Simulation summary

ZnTe, +1.6% uniaxial strain along [111]
functional: GLLB-SC
calculated Eg^dir: 1.838 eV
experiment: unstrained ZnTe (F-43m): band gap 2.26 eV (298 K)

Mg2CdZnO4 (P4mm), -4.5% biaxial strain in the (001) plane
functional: B3LYP
calculated Eg^dir: 3.169 eV

In2Al5P4As3 (#160)
functional: DFT (r2SCAN)
calculated Eg^dir: 1.669 eV

Sc3AlN4 (#166), +1% biaxial strain in the (0001) plane
functional: TM
calculated Eg^dir: 1.578 eV

Ca2CdSO6 (#148)
functional: B3LYP
calculated Eg^dir: 4.337 eV

In3AsS3 (#8), +3% uniaxial strain along [001]
functional: hybrid DFT (HSE06)
calculated Eg^dir: 1.083 eV
elastic strain energy: 3.897 meV/atom
longitudinal stress in uniaxial tension (+) or compression (−): 1.479 GPa

MgCdBe4Te6 (#156)
functional: hybrid DFT (HSE06)
calculated Eg^dir: 2.592 eV

B3GaN4 (#156)
functional: hybrid DFT (HSE06)
calculated Eg^dir: 4.623 eV